Task: estimate the r2SCAN result for SrVNO2 [P4mm, No. 99] (remark: doubtful).
Answer: hole mass (harmonic mean over directions) 1.433 m_e

Q: What does r2SCAN give for MgZn3STe2Se [Pmm2, No. 25]?
A: The hole mass (harmonic mean over directions) is 0.346 m_e, the highest zone-centre vibration of the computed cell is 294.5 cm⁻¹ and the energy of mixing from MgZn3SSe3 and MgZn3STe3 in the Pmm2 structure is 6.895 meV/atom.

Q: What does r2SCAN give for KHBrI [Pm, No. 6] (remark: doubtful)?
A: The hole mass (harmonic mean over directions) is 0.791 m_e.

Task: estimate the r2SCAN result for PbSnSSe [P21/m] (remark: doubtful).
Answer: hole mass (harmonic mean over directions) 0.151 m_e

Q: What does PBEsol give for Mg3HgS2Se2 [R3m, No. 160]?
A: The hole mass (harmonic mean over directions) is 0.394 m_e.

Q: What does PBEsol give for Al6PAs4Sb [P3m1, No. 156]?
A: The hole mass (harmonic mean over directions) is 0.283 m_e, the shear modulus (Hill average) is 36.79 GPa, the Young's modulus (Hill average) is 93.93 GPa, the elastic constant C11 is 124.0 GPa and the elastic constant C12 is 48.07 GPa.

Q: What does r2SCAN give for Cs2SnSb2 [Ibam]?
A: The hole mass (harmonic mean over directions) is 0.848 m_e.

Q: What does r2SCAN give for Ag2HgSiS4 [I-42m, No. 121] (remark: doubtful: two programs disagree under PBEsol)?
A: The hole mass (harmonic mean over directions) is 0.936 m_e.

Task: estimate the r2SCAN result for Cs2K2BeAs2 [R-3m].
Answer: hole mass (harmonic mean over directions) 1.619 m_e

Q: What does r²SCAN+D3(BJ)-ATM give for NaLi2TaO4 [C2/m] (remark: doubtful)?
A: The hole mass (harmonic mean over directions) is 1.292 m_e.

Q: What does r2SCAN give for CsO4I [F-43m, No. 216] (remark: doubtful)?
A: The hole mass (harmonic mean over directions) is 3.032 m_e.

Task: estimate the PBEsol result for LaSeO [I4/mmm, No. 139].
Answer: hole mass (harmonic mean over directions) 0.572 m_e, shear modulus (Hill average) 22.91 GPa, Young's modulus (Hill average) 62.27 GPa, elastic constant C11 142.3 GPa and elastic constant C12 58.37 GPa

Task: estimate the optPBE-vdW result for BiSbS2O6F2 [Pm, No. 6] (remark: doubtful).
Answer: hole mass (harmonic mean over directions) 1.724 m_e

Q: What does r2SCAN give for CuGePO [R3m]?
A: The hole mass (harmonic mean over directions) is 0.436 m_e.

Q: What does r2SCAN give for MgPb3Sn2Te6 [C2/m, No. 12]?
A: The hole mass (harmonic mean over directions) is 0.127 m_e.

Task: estimate the r2SCAN result for B7P3As2Sb2 [R3m].
Answer: hole mass (harmonic mean over directions) 0.332 m_e

Q: What does HSE06 give for Pb4SnS3Se2 [Imm2] (remark: doubtful)?
A: The hole mass (harmonic mean over directions) is 0.121 m_e.

Q: What does LDA give for BiRhI6 [C2, No. 5]?
A: The hole mass (harmonic mean over directions) is 1.027 m_e.

Q: What does r2SCAN give for In2Te5 [I4/m]?
A: The hole mass (harmonic mean over directions) is 0.528 m_e and the highest zone-centre vibration of the computed cell is 191.3 cm⁻¹.

Task: estimate the LAK result for In3GaSeS3 [Pm, No. 6].
Answer: hole mass (harmonic mean over directions) 0.732 m_e

Task: estimate the PBEsol result for KNaTeBr4Cl2 [C2] (remark: doubtful).
Answer: hole mass (harmonic mean over directions) 2.915 m_e

Task: estimate the rMS-RPBEl result for Mo3Te5Se [R3, No. 146].
Answer: hole mass (harmonic mean over directions) 0.593 m_e

Task: estimate the rMGGAC result for Cs2NaLiS2 [P-4m2].
Answer: hole mass (harmonic mean over directions) 1.384 m_e

Q: What does r2SCAN give for CeSnO4 [P4/mmm] (1 + 1 superlattice) (remark: doubtful)?
A: The hole mass (harmonic mean over directions) is 1.395 m_e.